r2SCAN gives Ge₃MgO₁₂Zn₅ (#1) a mass per unit volume of 4.530 g/cm^3, an average nearest-neighbor distance ⟨dNN⟩ of 1.807 Å, a lattice parameter a of 8.813 Å, a lattice parameter b of 8.816 Å, a c-axis lattice parameter of 8.820 Å and a mean interatomic distance between zinc and its 4 nearest neighbouring atoms of 1.953 Å. r2SCAN gives indium replacing aluminum in AlCrF₆ (#163) (1/6 substitution) a substitution energy E_sub of 4.54 eV. HSE06 gives a neutral Ca vacancy in Ca2PtAl3 (P63/mmc) (36-atom cell) an electronic DOS in a window of about ±0.4 eV centered on the Fermi energy of 0.311 states/eV per atom. r2SCAN gives aluminum replacing indium in AuHfIn (#187) (1/12 substitution) a lattice parameter a of 4.663 Å, a c-axis lattice parameter of 3.151 Å, a ⟨d⟩ from the doped site to its 3 NNs of 2.554 Å and a relative change in volume per atom of -0.786 %.